PBEsol + spin-orbit coupling gives Hf$_{2}$S in No. 164 a resistivity at 300 K with current parallel to a of 36 μΩ cm and a ρ$_{c}$(300 K) of 15 μΩ cm.
r²SCAN predicts that BaSn in No. 63 has a resistivity at 300 K with current parallel to a of 65 μΩ cm, an electrical resistivity along the b axis at 300 K of 300 μΩ cm and a ρ$_{c}$(300 K) of 39 μΩ cm.